Computed values

Ba3GeO3S2 [#160] by WC (remark: doubtful: it includes the strain energy of another functional's geometry) → Ba3GeO5–Ba3GeS5 mixing energy (P-43m endmembers as reference) 27.85 meV atom⁻¹